Formula, Symmetry, System, Method, Remark, Result
CdPb3Se3Te, R3m, -, DFT (LDA), -, m_h* (harmonic average over directions) 0.480 m₀; G_H 9.68 GPa; Hill Young's modulus E_H 26.20 GPa; elastic stiffness constant C11 66.87 GPa; elastic stiffness constant C12 52.45 GPa
ZrHfS3Se, #156, -, rev-vdW-DF2, -, m_h* (harmonic average over directions) 0.299 m₀
Li2HfBr2I4, C2/m, -, DFT-PBEsol, doubtful, m_h* (harmonic average over directions) 1.505 m₀
Sn3Ge3S3Te2Se, #8, -, DFT (LDA), doubtful, m_h* (harmonic average over directions) 0.221 m₀
Cu2Al2Se3Te, #5, -, WC, -, m_h* (harmonic average over directions) 0.285 m₀
NaLu2NbO6, R3, -, HSE03+SOC, doubtful, m_h* (harmonic average over directions) 2.597 m₀
PbSb2O6-type calcium metaantimonate, #162, -3% biaxial strain parallel to (0001), DFT-PBEsol, doubtful, m_h* (harmonic average over directions) 2.548 m₀
ReAlSn, #107, -, WC, doubtful: the gap is so narrow that the bands may be inverted, m_h* (harmonic average over directions) 0.634 m₀
FrLiS, #63, -, r²SCAN+rVV10, -, m_h* (harmonic average over directions) 1.278 m₀
Sc2InAlN4, #65, -, DFT-PBEsol, -, m_h* (harmonic average over directions) 0.292 m₀; G_H 144.3 GPa; Hill Young's modulus E_H 351.9 GPa; ν_H 0.220; polycrystalline longitudinal sound velocity 8.543 km s⁻¹
InGa3Sb4, #121, -, DFT-r2SCAN, doubtful: the gap is so narrow that the bands may be inverted, m_h* (harmonic average over directions) 0.039 m₀
MgCd2ZnSe4, #160, -, rMGGAC, -, m_h* (harmonic average over directions) 0.485 m₀
SnGe2SeTe2, P3m1, -, DFT (LDA), -, m_h* (harmonic average over directions) 0.105 m₀; G_H 31.53 GPa; Hill Young's modulus E_H 76.58 GPa; elastic stiffness constant C11 104.2 GPa; elastic stiffness constant C12 22.95 GPa
Ag2CdSnBr6, #146, -, AM05, -, m_h* (harmonic average over directions) 1.056 m₀
CsKCd2SPo2, #8, -, DFT-r2SCAN, -, m_h* (harmonic average over directions) 0.422 m₀; max. Γ phonon freq. (computed cell) 310.5 cm-1; mixing enthalpy with respect to C2/m Cs2Cd2SPo2 and C2/m K2Cd2SPo2 2.438 meV per atom
ScAlTa2O8, #65, -, DFT-PBEsol, -, m_h* (harmonic average over directions) 1.954 m₀; G_H 107.4 GPa; Hill Young's modulus E_H 275.6 GPa; ν_H 0.283; polycrystalline longitudinal sound velocity 7.111 km s⁻¹
Cr4Se5S3, #8, -, r²SCAN+rVV10, -, m_h* (harmonic average over directions) 1.930 m₀; G_H 24.57 GPa; Hill Young's modulus E_H 62.94 GPa; max. Γ phonon freq. (computed cell) 475.0 cm-1; mixing enthalpy with respect to P63/mmc CrS2 and P63/mmc CrSe2 0.988 meV per atom; ν_H 0.281
Al4TiO8, #12, -, DFT-r2SCAN, -, m_h* (harmonic average over directions) 3.882 m₀
CsBiSTe, #160, -, GAM, doubtful, m_h* (harmonic average over directions) 0.840 m₀
Ca2MgAl2Se6, #1, -, optB86b-vdW, -, m_h* (harmonic average over directions) 1.691 m₀
InGaAlP3, Imm2, -, DFT-r2SCAN, -, m_h* (harmonic average over directions) 0.268 m₀
SrYAgTe3, #63, -, DFT (LDA), -, m_h* (harmonic average over directions) 0.300 m₀
NaLi2LaP2, #164, -, DFT-r2SCAN, -, m_h* (harmonic average over directions) 0.483 m₀
InBr2I, #194, -, DFT-r2SCAN, -, m_h* (harmonic average over directions) 1.262 m₀
Na2Li2BaP2, R-3m, -, SG4, doubtful, m_h* (harmonic average over directions) 0.444 m₀
Sc8S5O7, #5, -, DFT-PBEsol, -, m_h* (harmonic average over directions) 0.727 m₀
LiNaAlGaS4, #82, -, DFT-PBEsol, -, m_h* (harmonic average over directions) 0.696 m₀; G_H 15.02 GPa; Hill Young's modulus E_H 40.20 GPa; elastic stiffness constant C11 71.91 GPa; elastic stiffness constant C12 29.41 GPa; elastic stiffness constant C13 37.21 GPa
InAl2SbAs2, P3m1, -, AM05, -, m_h* (harmonic average over directions) 0.116 m₀
MgCd3Zn2O6, P3m1, -, r²SCAN+rVV10, -, m_h* (harmonic average over directions) 0.479 m₀
Cu2Sc2S3Te, #5, -, vdW-DF3-opt2, -, m_h* (harmonic average over directions) 0.300 m₀
RbNaS, P-6m2, -, SCAN+rVV10, -, m_h* (harmonic average over directions) 0.901 m₀
ZrPbO4, #65, -, DFT (LDA), -, m_h* (harmonic average over directions) 1.780 m₀